Simulation summary

a Si vacancy near the interface of SiO2 on the polar faces of 4H-SiC, 0.7 Å into the 4H-SiC from interface 1, the Si face, (0001), of 4H-SiC against SiO2 | TASK (remark: one site in one model; a metastable level in HSE06; the defect moves or rebonds away from this site; includes a wider rearrangement of the stack; its rebonding leaves an atom further out short of a bond; a broken-symmetry spin state; the same calculation in HSE06 missed its lab check) | defect level (0/-1) above EV of 4H-SiC 1.40 eV
C interstitial near the Al2O3/4H-SiC(0001) interface, Al2O3/4H-SiC(0001) Si-face interface 1, 3.1 Å into the amorphous Al2O3, neighbours 1 Al, 2 O at q = +2 and 4 Al at q = -4 | HISS (remark: one site in one model; its depth differs with its charge; the same calculation in HSE06 missed its lab check) | defect level (+2/0) above EV of 4H-SiC 1.35 eV